Simulation summary

HSE06 on r2SCAN geometries run on amorphous InGaZnO4 of low density (5.53 g/cm³), Ga atom (bonded to 4 O; 3.88 Å from the defect) at an O vacancy holding two H (charge 0; as two H on metals; the missing O was bonded to 2 In and 2 Zn; nearest metals In at 2.0 Å, Zn at 2.2 Å, In at 2.3 Å, Zn at 2.5 Å and Zn at 3.5 Å) (remark: such values missed their lab check; a learned potential made the glass; the sign means little, as η is near 1) finished: quadrupole coupling C_Q of ⁷¹Ga = -15.0 MHz